When Cu9Sc5Se12 [Cm] is calculated with r²SCAN+rVV10, the density is 5.77 g/cm³, the energy above competing phases is 27 meV/atom and the cohesive energy is 4.49 eV/atom.
We ran HSE06 on InGaS2 [Pnma] and found that its theoretical least direct gap is 2.42 eV.
We ran the Boltzmann equation for a metal (on r²SCAN's electron-phonon coupling, with PBEsol's spin-orbit correction) on hcp Hf [P6_3/mmc] and found that its mean free path of electrons at 300 K in r2SCAN, with any correction for spin-orbit coupling is 5.0 nm, its phonon-limited resistivity at 300 K in r2SCAN, with any correction for spin-orbit coupling is 31.19 μΩ cm, its resistivity at 300 K of a square wire 8 nm wide in r2SCAN, with any correction for spin-orbit coupling is 45.7 μΩ cm, its Drude lifetime of the electrons at 300 K is 9.3 fs, its ratio of the highest to the lowest resistivity by direction in r2SCAN, with any correction for spin-orbit coupling is 1.07 and its phonon-limited resistivity at 300 K along the best direction in r2SCAN, with any correction for spin-orbit coupling is 29.80 μΩ cm.
When ScAl2C2 [P-3m1] (spin-orbit: if heavy) is calculated with r²SCAN with the coupling to phonons, the Sommerfeld coefficient γ in r2SCAN, with any correction for spin-orbit coupling is 3.44 mJ/(mol K²).
When Mg2Ti3O8 [P-1] is calculated with PBE0, the volume is 10.4 Å³ per atom.
We ran r2SCAN on LaTaO4 [C2/c] and found that its shear modulus is 60 GPa and its Young's modulus is 157 GPa.
When Li3PtGe2 [I4_1/amd] is calculated with r2SCAN, the resistivity at 300 K is 25.5 μΩ cm.
When the (201) surface of Hf2TcB2 [P4/mbm] is calculated with r2SCAN, the surface energy is 2.99 J/m².
We ran r2SCAN on SrRhAl4Si2 [R-3m] and found that its energy of formation is -0.50 eV per atom.
When NiGeO3 [R-3] (temperature: 300) is calculated with Boltzmann equation in PET-OMat, on a structure that the potential relaxed and DFT didn't, the share of the lattice thermal conductivity that is tunnelling between modes at 300 K by the Boltzmann equation in a learned potential is 3.33 %, the share of the heat-carrying phonons' scattering that is by four-phonon collisions at 300 K by the Boltzmann equation in a learned potential is 2.4 %, the free path beyond which half of the heat is carried at 300 K by the Boltzmann equation in a learned potential is 48.6 nm, the lattice thermal conductivity along a at 300 K by the Boltzmann equation in a learned potential is 13.27 W/(m K), the lattice thermal conductivity along b at 300 K by the Boltzmann equation in a learned potential is 13.27 W/(m K) and the lattice thermal conductivity along c at 300 K by the Boltzmann equation in a learned potential is 10.83 W/(m K).
We ran an independent-particle absorption spectrum (r²SCAN+rVV10, shifted to HSE06's gap) on K5Se3 [I4/m] (remark: by direct transitions alone, 2.01 eV above the indirect gap) and found that its photon energy at which absorption reaches 1 per μm is 3.59 eV.
When Cs4K2Ti2O7 [P21/c] is calculated with r2SCAN, the density is 4.05 g/cm³, the energy above competing phases is 4 meV/atom and the cohesive energy is 4.65 eV/atom.